Nb3Ga (Pm-3m) was studied in PBE (remark: doubtful: the k-mesh, or the interpolation on it, may be too coarse), where its density of states N(E) averaged over approximately E_F ± 0.2 eV equals 1.167 states/eV per atom and its avg. Fermi velocity v_F equals 3.292 10⁵ m/s.